First-principles data

HSE06 run on AgBiTi2O6 (R3) finished: volume = 11.9 Å³/atom
HSE06 run on KAuSe (Cmme) finished: calculated band gap = 3.07 eV